Simulation summary

crystal & symmetry & theory & result \\
\hline
Au6CuMg5 & Immm & r2SCAN & V/N 16.9 Å3/atom \\
GaRbTe2 & I4/mcm & r²SCAN + SOC & r2SCAN Eg w/ SOC 0.87 eV \\